Crystal, Symmetry, System, Method, Remark, Result
Ta(NH3)F5_ad on N-term. ε-TaN(10-11), -, -, rev-vdW-DF2, "this method missed its lab check; some starts fell apart, so it may be short-lived", "formation energy (against Ta(s), HF(g), NH3(g) and H2(g)) -9.84 eV"
a-SiO2 with OH coverage of 4.1 nm⁻², -, "intact adsorbed HfCp2Me2, coverage = 0.69/nm2", r2SCAN on r2SCAN+rVV10 geometries, "one small patch, and a learned potential made the glass; the surface is metastable, as it has a lower form", shift of the vacuum level by the adsorbate (relative to the adsorbate-free surface) -0.23 eV
Ga2O3, C2/m, "β-gallia-type structure, axes b < c < a, β = 104°, in uniaxial strain normal to (100), lateral lattice held", DFT (r2SCAN), -, "lowest phonon frequency (over a small supercell's wavevectors without the translations, negative if imaginary, at 6% tensile strain) 3.18 THz; lowest phonon frequency (over a small supercell's wavevectors without the translations, negative if imaginary, at 7.5% tensile strain) 2.92 THz"
anation of [Au(H2O)4]³⁺ by C2H2N3⁻ in aqueous medium to yield [Au(C2H3N3)(OH)(H2O)2]²⁺ and H2O, -, "ligand, in any protonation state: 1,2,4-triazole", r2SCAN-D4/SMD//B3LYP-D4 with 12 explicit outer waters, the same calculation in ωB97M-V/SMD missed its lab check; the method's mean absolute error on like measurements is 1.9 log units, log10 of the binding constant at 25 °C 19.2
In2O3 (amorphous), -, "O atom (bonded to 3 In; to 4 In without the defect; 3.72 Å from the defect) at an O vacancy (charge +2; the missing O was bonded to 4 In; nearest metals In at 2.5 Å, In at 2.6 Å, In at 2.6 Å, In at 2.8 Å and In at 3.3 Å)", HSE06 on r2SCAN geometries, such values missed their lab check; a learned potential made the glass, quadrupole coupling C_Q of ¹⁷O 5.52 MHz
dissociation step *CH3C(C)(CH3)NH2 → *CH3C(C)CH3 + *NH2 on the (111) facet of Ir, -, -, harmonic transition-state theory on r2SCAN+rVV10//rev-vdW-DF2, the same calculation in rev-vdW-DF2 missed its lab check on barriers, "log10 of the forward rate constant in s⁻¹ (200 °C) 4.2; log10 of the forward rate constant in s⁻¹ (300 °C) 6.0; log10 of the forward rate constant in s⁻¹ (400 °C) 7.4; log10 of the backward rate constant in s⁻¹ (300 °C, per site at unit coverages) 2.3"
gaseous SeMe(SiH3), -, name: methyl(silyl)selenium, ωB97M-V without VV10//ωB97X-D3(BJ), -, dipole moment 1.24 D
(001)-oriented monoclinic HfO2 with an aminated surface of 3.8 NH2 bridges and 3.8 OH bridges per nm², -, "reaction aniline → NHPh* + H* (by N-H scission), lateral cell area: 1.06 nm²", optB88-vdW//r2SCAN+rVV10, not checked against measurements; the slab has a lower form, reaction energy (from the separated reactants to the adsorbed products) -0.48 eV
low-density amorphous InGaZnO4 (5.24 g/cm³), -, "O atom (bonded to 1 In, 1 Ga and 2 Zn; 2.82 Å from the defect) at an O vacancy (charge 0; the missing O was bonded to 1 In, 1 Ga and 1 Zn; nearest metals Ga at 1.5 Å, In at 1.9 Å, Zn at 3.0 Å, Zn at 3.4 Å and Zn at 3.7 Å)", HSE06 on r2SCAN geometries, such values missed their lab check; a learned potential made the glass, quadrupole coupling C_Q of ¹⁷O 1.01 MHz
Pt(MeCp)(CH2)(CH3)2 adsorbed on Si-terminated PtSi(011) (axes b < a < c), -, -, rev-vdW-DF2, -, net Bader charge on the adsorbate -1.80 e; work function change on adsorption (one adsorbate per 1.58 nm²) -0.64 eV; highest harmonic wavenumber of the adsorbate 3085 cm-1
reaction RhCl(PF3)2* + Si* → Rh(PF3)2* + SiCl* on Si-terminated MnP-type RhSi(011) (axes b < a < c), -, -, rev-vdW-DF2, this method missed its lab check; a lower minimum lies just before the saddle, activation barrier from the separately adsorbed reactants 0.36 eV
"bare CoSi2(111), ending in a Si-Co-Si trilayer", -, "surface Si atom (bonded to 3 Co, and to N of the adsorbate; 0.1 Å above the adsorbate-free surface's top heavy atom; one of 2 alike) beside intact adsorbed HfCp(NMe2)3, coverage 0.91 per nm²", r2SCAN+rVV10, -, shortest bond length Si-Co 2.25 Å; longest bond length Si-Co 2.32 Å; bond length Si-N (to the adsorbate) 1.89 Å
amorphous Al2O3 with 7.2 OH per nm², -, "reaction OH* + PhCOOH → C7H5O2* + H2O (PhCOOH = benzoic acid), 1.11 nm² cell, gas at 10 Pa", transition-state theory on r2SCAN+rVV10, this method missed its lab check on sticking probabilities; a lower path may exist; an unconfirmed saddle; includes a surface proton's move; one patch of a glass that a learned potential made; other bonds change too; the slab has a lower form; with estimated vibrations, "log10 of the net rate per site in s⁻¹, ignoring competing reactions (150 °C) 4.4; log10 of the net rate per site in s⁻¹, ignoring competing reactions (250 °C) 4.3; log10 of the net rate per site in s⁻¹, ignoring competing reactions (350 °C) 4.3; log10 of the net rate per site in s⁻¹, ignoring competing reactions (450 °C) 4.2"
the transition state of the gas-phase ligand exchange AlF3 + SiCl4 → AlClF2 + SiCl3F, -, singlet path, ωB97X-D3(BJ), -, Si-F distance (forming bond) 1.82 Å; Si-F Mayer bond order (forming bond) 0.63
isolated slab with 2 metal-atom layers built from bulk ferroelectric Pca21 ZrO2 in the (001) orientation, -, "after in-plane cell relaxation, using pre-relaxation areas, no surface passivation, c as polar axis, P+ and P− faces as cut", one-shot HSE06 on r2SCAN+rVV10 orbitals and geometries, "not checked against measurements; the film left that phase as it relaxed, and what it became depends on the search", "excess energy per surface area (mean of both faces, relative to the crystal) 0.607 J/m²; energy relative to the bulk monoclinic (P21/c) phase 568.2 meV per cation"
reaction NHNH* → 2 NH* on Mo/N-terminated β-Mo2N(001), -, -, harmonic transition-state theory on optB88-vdW//rev-vdW-DF2, the same calculation in rev-vdW-DF2 missed its lab check on barriers, "log10 of the forward rate constant in s⁻¹ (200 °C) 3.0; log10 of the forward rate constant in s⁻¹ (300 °C) 4.9; log10 of the forward rate constant in s⁻¹ (400 °C) 6.3; log10 of the backward rate constant in s⁻¹ (300 °C, per site at unit coverages) -8.5; log10 of the reaction probability per collision from the gas (300 °C) 0.0"